NbTiSi4 (space group C2/m) by LDA → mean distance from the Nb site to its 10 nearest neighbours 2.666 Å